compound	symmetry	system	method	remark	result
the aqueous cleavage of the Ge-H bond of GeH(GeH3)2-H (a cluster model of germanium) by OH⁻	-	no further explicit waters, etchant at 1 mol/L, direct path with no adduct	LC-ωPBE-D3(BJ)/SMD//B3LYP-D4	this method missed its lab check; rough, as its top isn't a saddle; with so few waters the separated reactants lie too high, so the etchant seems too reactive; ωB97M-V's barriers for Ge and SiGe are far above those from measured etch rates	Gibbs energy barrier at 25 °C (largest rise from the reactants or any minimum reached first) 85.7 kJ/mol; log10 of the Eyring rate per bond in s⁻¹ (25 °C, 1 mol/L of etchant) -2.2
α-cristobalite SiO2(101) with 4.9 F per nm²	-	etch step (*O)2SiF2 + ClF3(g) → (*O)SiF3 + *OClF2 (ClF3 breaking the Si-O back bond; once the site has reacted with 1 HF), 1.63 nm² cell	r²SCAN+rVV10	not checked against measurements	adsorption energy before reaction (negative if bound) -0.35 eV
gaseous GaBr3(C2H4)	-	name: tribromo(ethylene)gallium	ωB97X-D3(BJ)	-	zero-point energy 1.548 eV
Al3V	I4/mmm	V on Al's site, the 4d Al site, D022 structure	RPBE	it's magnetic in only some functionals	local magnetic moment of the V defect atom along the cell's 0.00 μB
180° domain wall lying on (10-10) in R3c LiNbO3	-	X domain wall under a biaxial strain of +2% normal to the polar axis	GGA-PBEsol	not checked against measurements	wall energy 154.2 mJ/m²; barrier for the whole wall to move one step 15.2 mJ/m²; change in polarization across the wall 153.6 μC/cm²
amorphous oxide with a metal composition of In:Ga:Zn = 2:3:1	-	Ga atom (neighbours O at 1.87, 1.89, 1.92 and 2.00 Å; H at 1.68 Å; nearest metal Ga at 2.94 Å; 1.68 Å from the defect) at an O vacancy holding two H (charge +2; as one H on metal and a hydroxyl; the missing O was bonded to 1 In and 2 Ga; nearest metals Ga at 2.0 Å, In at 2.0 Å, Ga at 2.5 Å, Zn at 3.5 Å and Ga at 3.5 Å)	r²SCAN	such values missed their lab check; a learned potential made the glass	quadrupole coupling C_Q of ⁷¹Ga 15.7 MHz; field-gradient asymmetry η 0.53
gaseous SiMe(vinyl)⁺	-	doublet, cation of: methyl(vinyl)silicon	ωB97X-D3(BJ)	-	shortest Si-C distance (center to ligand) 1.803 Å; longest Si-C distance (center to ligand) 1.838 Å; C-Si-C angle 121 degrees
Al(N(CH3)2)Cl2 adsorbed at the Al/Ir-terminated (110) face of IrAl	-	-	detailed balance with unit sticking on r²SCAN+rVV10//rev-vdW-DF2	the same calculation in rev-vdW-DF2 missed its lab check on binding energies	log10 of the desorption rate constant in s⁻¹ (200 °C) -10.8; log10 of the desorption rate constant in s⁻¹ (300 °C) -5.8; log10 of the desorption rate constant in s⁻¹ (400 °C) -2.2
amorphous In-Ga-Zn oxide (In:Ga:Zn = 2:2:1)	-	In atom (bonded to 6 O at 2.07 to 2.61 Å), defect-free, quenched sample 8	LAK on r²SCAN geometries	such values missed their lab check, which had only other elements; a learned potential made the glass	quadrupole coupling C_Q of ¹¹⁵In -141 MHz
hydroxylated m-ZrO2(-111) with 4.5 bridging OH/nm²	-	tetrakis(dimethylamido)hafnium adsorbed on a full inhibitor layer of ethanol (bound by EtOH + OH* → C2H5O* + H2O; 4.5 per nm²), less one molecule per cell,, 1.33 nm² periodic slab model	r²SCAN+rVV10	not checked against measurements; includes a rearrangement of the surface	molecular adsorption energy (negative if bound) -1.08 eV
vacant O site near the boundary between non-crystalline HfO2 and non-crystalline InGa3Zn2O8	-	with the Fermi level at the a-InGa3Zn2O8 VBM and O2 molecules as reference state, 5.0 Å into a-InGa3Zn2O8 from interface 2, bonds to 2 gallium and 1 indium	HSE06	one site in one model; includes a wider rearrangement of the stack; not checked against measurements	formation energy (charge +1) 1.86 eV
Pb2ZrTiO6	R3m	H on O's site, on the 9b site with 1 Ti + 1 Zr neighbours at a mean 2.05 Å	DD-RSH-CAM	the carriers may be the host's own; a charge may not be stable; this method missed its lab check	lowest stable charge -1 e
aqueous cleavage of the Si-N bond of SiF3-N(SiH3)2 (a cluster model of silicon nitride) by HO2⁻ (keeping its O-O bond)	-	3 extra explicit H2O, [etchant] = 1 M, associative pathway	ωB97M-V/SMD//B3LYP-D4	this method missed its lab check	electronic energy of the fourth transition state relative to the separated reactants (Si-N breaks) -129.0 kJ/mol; electronic energy of the product complex relative to the separated reactants -149.0 kJ/mol
NH3/TiSi(210) adsorption system (Si-terminated surface, crystal axes chosen so that b < c < a)	-	-	RPBE//rev-vdW-DF2	the same calculation in rev-vdW-DF2 missed its lab check	adsorption energy (negative if bound) -0.77 eV
gas-phase dissociative ionization e⁻ + Si(O)MeF → SiMeF + O⁺ + 2 e⁻	-	-	PBE0-D3(BJ)//ωB97X-D3(BJ)	not checked against measurements	thermochemical threshold energy at 0 K 19.94 eV
the aqueous conversion of [Hf(H3SiO4)(OH)4(H2O)]⁻ (octahedral, singlet, ligand bound by 1 O, protonated at O ×3) to [Hf(H3SiO4)(OH)4]⁻ (trigonal bipyramidal, singlet, ligand bound by 1 O, protonated at O ×3)	-	balanced by liquid water; ligand, in any protonation state: silicate	ωB97M-V/SMD//B3LYP-D4 with no outer waters	not checked against measurements	standard Gibbs energy change at 25 °C 10.9 kJ/mol
O-vacancy defect in a-In-Ga-Zn-O of metal composition In:Ga:Zn = 10:1:1 (atomic)	-	realization no. 5 of the 177-atom cell, electron chemical potential at the CBM, atomic reference ½O2	r²SCAN	a learned potential made the glass; not checked against measurements	lowest formation energy plus long-range migration barrier (charge +2) 2.34 eV
atomic N adsorbed on Sc/Si-terminated ScSi(010) (axes c < a < b)	-	-	rev-vdW-DF2	-	shortest bond from adsorbate N to surface Si 1.82 Å; shortest bond from adsorbate N to surface Sc 2.05 Å
HF-induced splitting of Si(GeH3)2(OH)-GeH3 (SiGe model cluster) at its Si–Ge bond under aqueous conditions	-	3 extra explicit H2O, [etchant] = 1 M, associative pathway	ωB97M-V/C-PCM//B3LYP-D4	this method missed its lab check; ωB97M-V's barriers for Ge and SiGe are far above those from measured etch rates	Gibbs energy barrier at 25 °C (largest rise from the reactants or any minimum reached first) 85.5 kJ/mol; log10 of the Eyring rate per bond in s⁻¹ (25 °C, 1 mol/L of etchant) -2.2
vacancy-compensated Ba-doped Pca2₁ ZrO2, Ba on 3.12% of cation sites and vacancies on 1.56% of O sites	-	in-plane lattice fixed to the polar phase's (111) plane at 0% biaxial strain, most stable orientation of this phase, one Zr31BaO63 special quasirandom structure	LDA	not checked against measurements	shortest edge of the pseudocubic cell 5.018 Å; middle edge of the pseudocubic cell 5.052 Å; longest edge of the pseudocubic cell 5.232 Å
pristine molybdenum (110) substrate	-	Cl atom (in Cl3Ti; bonded to Ti, and to 2 Mo of the surface; Cl-Ti 2.48 Å, Cl-surface Mo 2.61 Å) of the adsorbed product of the step TiCl4 → TiCl3* + Cl*, at a coverage of 0.89/nm²	RPBE ΔSCF on r²SCAN+rVV10 geometries	not checked against measurements; the product may have lower forms	core-level Cl 2p3/2 binding-energy shift (relative to Cl bonded to Ti in gaseous TiCl4, after adding the adsorbate-free surface's work function) -1.82 eV
single V adatom on a free-standing h-BN monolayer containing a single N vacancy	-	-	HSE06+rVV10 on r²SCAN+rVV10 geometries	the same calculation in r2SCAN+rVV10 missed its lab check; the top is a crossing of two electronic states	energy relative to the free atom (at the transition state for passing through) -0.43 eV; energy relative to an adatom on the pristine sheet (at the transition state for passing through) 0.12 eV
surface reaction Al(N(CH3)2)I(ads) → AlI(ads) + N(CH3)2(ads) on Al-terminated γ-TiAl(110)	-	-	harmonic transition-state theory on RPBE//rev-vdW-DF2	-	log10 of the forward rate constant in s⁻¹ (200 °C) 4.3; log10 of the forward rate constant in s⁻¹ (300 °C) 5.9; log10 of the forward rate constant in s⁻¹ (400 °C) 7.0; log10 of the backward rate constant in s⁻¹ (300 °C, per site at unit coverages) 9.2
HBr* on Si-terminated TiSi2(021) (C49 phase, cell with a < c < b)	-	-	r²SCAN+rVV10//rev-vdW-DF2	the same calculation in rev-vdW-DF2 missed its lab check; some starts fell apart, so it may be short-lived	adsorption energy (negative if bound) -0.27 eV
amorphous silicon oxycarbide with 9% C and no H (modelled as Si42C10O64)	-	one Ar atom, at one cell's lowest site, centred 3.38 Å from the nearest atom of the undisturbed glass, closest contact Ar to O 3.39 Å, at rest	r²SCAN+rVV10	the glass is a bond-switching model	harmonic wavenumber of the guest with the glass held still (highest mode) 50 cm-1; harmonic wavenumber of the guest with the glass held still (2nd highest mode) 40 cm-1
Rb2LaNb2O7	Cmcm	r2SCAN structure, axes c < b < a	GGA-PBEsol	-	ballistic conductance per area (across the (001) plane) 0.200 ×10¹⁵ S/m²; ballistic conductance per area (across the (100) plane) 0.00265 ×10¹⁵ S/m²; ballistic conductance per area (across the (010) plane) 0.194 ×10¹⁵ S/m²; ballistic conductance per area (across the (110) plane) 0.188 ×10¹⁵ S/m²; ballistic conductance per area (across the (101) plane) 0.194 ×10¹⁵ S/m²; ballistic conductance per area (across the (011) plane) 0.190 ×10¹⁵ S/m²
MeSH adsorbed on bare Si(100), with buckled dimers (p(2×2))	-	coverage 0.85 per nm², reacted: split into CH3S (on Si) and H (on Si), 1 S-H bond opened	HSE06-D3//r²SCAN+rVV10	the same calculation in r2SCAN+rVV10 missed its lab check; other products may be lower	reactive adsorption energy from the gas (negative if exothermic) -2.78 eV
surface reaction NH3_ads → NH2_ads + H_ads on Ru(0001) with 9.8 × 10¹⁴ cm⁻² of preadsorbed CH	-	periodic surface cell of 1.02 square nanometres	harmonic transition-state theory on rev-vdW-DF2	this method missed its lab check on clean surfaces' barriers; the barrier may be too high, as the path starts above the reactants' lowest state	log10 of the forward rate constant in s⁻¹ (200 °C) 1.1; log10 of the forward rate constant in s⁻¹ (300 °C) 3.1; log10 of the forward rate constant in s⁻¹ (400 °C) 4.5; log10 of the backward rate constant in s⁻¹ (300 °C, per site at unit coverages) 1.8
Al(CH2CHCH2)(C2H5)2* fragmentation step giving Al(CH2CHCH2)(C2H5)* + C2H5* on a RhAl(110) slab with an Al/Rh mixed termination	-	-	rev-vdW-DF2	this method puts whole depositions too far uphill; a bond is so stretched that an adsorbate may be little more than its pieces	reaction energy (each species adsorbed separately) -0.20 eV
gas-phase reaction Li(OMe) → LiH + HCHO	-	-	transition-state theory on ωB97M-V//PBE0-D3(BJ)	not checked against measurements; the saddle lies below the separated products	log10 of the high-pressure rate constant in s⁻¹ (200 °C) -7.4; log10 of the high-pressure rate constant in s⁻¹ (300 °C) -3.1; log10 of the high-pressure rate constant in s⁻¹ (400 °C) -0.1
gaseous Ir(SiH3)(CO)2	-	name: dicarbonyl(silyl)iridium	r²SCAN-D4//ωB97X-D3(BJ)	not checked against measurements	vertical ionization energy 8.59 eV; adiabatic ionization energy 8.18 eV; vertical electron affinity 1.71 eV; adiabatic electron affinity 2.04 eV; anion vertical detachment energy 2.18 eV
Rh(211) slab with an AlF adsorbate layer	-	periodic surface cell of 1.07 square nanometres	rev-vdW-DF2	the surface itself rearranges	work function (16.9 per nm²) 5.20 eV; mean Bader charge per adsorbate (16.9 per nm²) 1.25 e